Computed values

At the r2SCAN+rVV10 level, WCl5 adsorbed at the bare (110) facet of NiAl (coverage 1.08 per nm², intact) shows an E_def,surf of 0.33 eV, a deformation energy of the adsorbate of 2.54 eV, an interaction energy of the strained adsorbate and surface in the distortion/interaction analysis of -5.66 eV, a ΔE_c,nl on adsorption (nonlocal dispersion term) of -0.68 eV, a ΔZPE of adsorption of 0.01 eV and a maximum harmonic frequency of the adsorbate of 341 cm⁻¹.
According to ωB97M(2) with measured sublimation enthalpies and rev-vdW-DF2's formation energy of the solid, the reaction 3 Rh(Me-amd)(CO)2(g) + 8 SiH3Cl(g) → Rh3Si4(s) + 3 CH3NCCH2(g) + 4 SiCl2(g) + 3 HCN(g) + 6 CO(g) + 33/2 H2(g) (Me-amd: N,N'-dimethylacetamidinate) (remark: the same calculation in ωB97M-V missed its lab check) has a change in enthalpy on reaction, ΔH, at 298 K of 11.06 eV.
According to harmonic transition-state theory on optB88-vdW//rev-vdW-DF2, SiHI3(ads) → SiHI2(ads) + I(ads) on Si-terminated IrSi(011) (axes b < a < c) (remark: the same calculation in rev-vdW-DF2 missed its lab check on barriers; it probably has a faster way to split; a reactant or product has no intact minimum) has a log10 of the reverse rate coefficient in s⁻¹ per surface site at 300 °C, for unit coverages of the reacting species of -4.4.
At the r2SCAN+rVV10 level, an antiparallel bilayer of WS2 in AbA BaB stacking (sites lettered from the bottom, anions in capitals) (remark: not checked against measurements) shows a vacuum-aligned VBM at Γ (upper-side vacuum) of -5.537 eV, a layer-resolved VBM weight (layer 1, numbered bottom to top) of 50 %, a layer-resolved VBM weight (layer 2, numbered bottom to top) of 50 %, a K-valley conduction band edge E_c relative to the vacuum level on the upper side of -3.987 eV, a wavefunction weight on layer 1 from the bottom at the conduction band edge E_c of 50 % and a wavefunction weight on layer 2 from the bottom at the conduction band edge E_c of 50 %.
At the r2SCAN level, an O atom (bonded to 1 Ga and 3 Zn; 2.71 Å from the defect) at an O vacancy holding one H (charge -1; as H on metal; the missing O was bonded to 1 In, 1 Ga and 1 Zn; nearest metals Ga at 1.8 Å, Zn at 2.1 Å, In at 2.7 Å, In at 3.0 Å and Zn at 3.0 Å) in a-InGaZnO (In:Ga:Zn = 5:1:6) (remark: such values missed their lab check; a learned potential made the glass; it may ionize in a larger cell; metals trap two of the electrons, and in HSE06 such forms are almost never as stable as charge +1; includes a lasting rearrangement of the glass) shows a nuclear quadrupole coupling constant C_Q of ¹⁷O of -3.23 MHz and an EFG tensor asymmetry of 0.43.
At the r2SCAN+rVV10 level, the reaction WCl4* → WCl3* + Cl* (further dissociation; following WCl5 → WCl4* + Cl*; the grafted W is bonded to four W of the surface) on W(110) surface, no adsorbates or surface termination groups (1.13 nm² cell) (remark: not checked against measurements) shows a ΔE_r to the product at the lowest-energy site found of 0.07 eV.
At the r2SCAN on r2SCAN+rVV10 geometries level, a surface Mo atom (bonded to 10 Mo, and to O of the adsorbate; 1.2 Å below the adsorbate-free surface's top heavy atom) beside reacted Si(OEt)4 (split into C6H15O3Si (on Mo and O) and C2H5O (on Mo)) on Mo(110), with half a layer of O in threefold hollows (2×1) (coverage 0.89 per nm²) (remark: other products may be lower) shows an initial-state Bader charge of Mo (no core hole) of 0.24 e and a net Bader charge of the core-ionized molybdenum atom, core-hole charge included of -0.18 e.
According to r2SCAN, an O atom (bonded to 2 Ga and 1 Zn; 3.49 Å from the defect) at an O vacancy holding one H (charge -1; as H on metal; the missing O was bonded to 1 Ga and 3 Zn; nearest metals Zn at 1.7 Å, Zn at 1.8 Å, Zn at 2.3 Å, Ga at 2.8 Å and In at 3.5 Å) in a-InGaZnO (In:Ga:Zn = 1:2:1) (remark: such values missed their lab check; a learned potential made the glass; metals trap two of the electrons, and in HSE06 such forms are almost never as stable as charge +1) has a nuclear quadrupole coupling constant C_Q of ¹⁷O of 5.41 MHz and an EFG tensor asymmetry of 0.69.